1. beta1-Cu3Al in Fm-3m, #225, (111) plane strained biaxially by +1%: r²SCAN volume 12.3 Å³/atom
2. Be2Cd2SeTe3 in Fmm2, #42: PET-OMAD-S (machine-learned potential) volume 26.2 Å³/atom
3. CsLiZnO2 in P3m1, #156: PET-OMAD-S (machine-learned potential) volume 14.4 Å³/atom
4. Mg2SnGeO6 in R3, #146: optPBE-vdW volume 10.9 Å³/atom
5. MgZn5S6 in Pmm2: PET-OMAD-S+D3(BJ) (machine-learned potential) volume 19.2 Å³/atom
6. Hf2Ge in I4/mcm: HSE06 volume 19.3 Å³/atom
7. Pt5Li in C2/m: r²SCAN volume 14.7 Å³/atom
8. InAl2BP4 in R3m, #160, 16 GPa: mBEEF volume 16.9 Å³/atom
9. SnTe2 (tin ditelluride) in R-3m, #166: r²SCAN+rVV10 volume 31.8 Å³/atom
10. CoSi (cobalt monosilicide) in P63/mmc, #194: PBEsol volume 12.0 Å³/atom
11. SrBiAsO6 in P312, #149: PBEsol volume 14.2 Å³/atom
12. CoI3 in R-3, #148, 1.5 GPa: rVV10 volume 29.8 Å³/atom